Calculated properties

Formula; Symmetry; Functional; Result
MgAl₁₁; P6/mmm; DFT-r2SCAN; "n(Al 3p) per atom summed over filled states 2.1; occupied Al 3p band center relative to the Fermi level -4.29 eV"
Sr₂PdAuAs₂; P6̄m2; DFT-r2SCAN; "Re ε_r at 633 nm wavelength 8.1; ε″(633 nm) 6.4"
CsRe₆S₈Br₃; P2₁/c; DFT-r2SCAN; "Bader partial charge averaged over Cs sites 0.89 e; Bader partial charge averaged over Re sites 0.99 e; Bader partial charge averaged over S sites -0.66 e; Bader partial charge averaged over Br sites -0.53 e"
CaAu2F12; C2; r²SCAN+rVV10 shifted to the HSE06 gap; "refractive index in the long-wavelength limit 1.74; high-frequency dielectric constant 3.02; n at 589 nm 1.78; static electronic birefringence 0.004; refractive-index anisotropy at 589 nm 0.006; constringence 26"
NiAu₂Sn₄; C2/m; DFT-r2SCAN; "44 component of the elastic stiffness tensor in Voigt notation 48.2 GPa; 55 component of the elastic stiffness tensor in Voigt notation 36.3 GPa; 66 component of the elastic stiffness tensor in Voigt notation 34.4 GPa; 15 component of the elastic stiffness tensor in Voigt notation -18.1 GPa; 25 component of the elastic stiffness tensor in Voigt notation 2.9 GPa; 35 component of the elastic stiffness tensor in Voigt notation 15.1 GPa"
NaCl-type gadolinium nitride; -; DFT-r2SCAN; "longitudinal speed of sound 5.80 km s⁻¹; sound velocity v_T (shear mode) 3.51 km s⁻¹; average speed of sound 3.88 km s⁻¹; Debye temperature (Θ_D) 464 K; lower limit of lattice thermal conductivity 1.2 W m⁻¹ K⁻¹"
Nb₃Bi; Pm3̄n; DFT-r2SCAN; density of states at the Fermi level 0.31 per eV per atom
Na₂InAlF₆; R3; DFT-HSE06; theoretical electronic band gap 4.68 eV
Y₆GeS₄; Cmcm; DFT-r2SCAN; "avg. Bader vol. (Y) 17.5 Å³; avg. Bader vol. (Ge) 37.9 Å³; avg. Bader vol. (S) 27.0 Å³"
BaCdPuO₅; C2/c; DFT-r2SCAN; "hole mass 5° off [101] 13 m_e; effective mass of holes in the b direction 23 m_e"
Zr₂TiNi; P4mm; DFT-r2SCAN; theoretical electronic band gap 0.00 eV
Nd3TaO7; Cmcm; r²SCAN shifted to the HSE06 gap; "a-axis refractive index at 589 nm 2.08; refractive index n_b at 589 nm 2.08; refractive index for 589 nm light polarised parallel to the c-axis 2.04"
CsCu3Zn2Ti2O10Cl; P-3m1; DFT-r2SCAN; net spin moment 0.00 μB/atom
RaIrF6; R-3; DFT-r2SCAN; atomic volume 15.1 A^3/atom
Sr₃SeO₆; Cc; DFT-r2SCAN; atomic volume 13.5 A^3/atom
CdInSbS; R3m; r²SCAN+rVV10; "Pugh ratio (K/G) 2.61; longitudinal speed of sound 3.79 km s⁻¹; sound velocity v_T (shear mode) 1.91 km s⁻¹; average speed of sound 2.14 km s⁻¹; Debye temperature (Θ_D) 205 K; lower limit of lattice thermal conductivity 0.44 W m⁻¹ K⁻¹"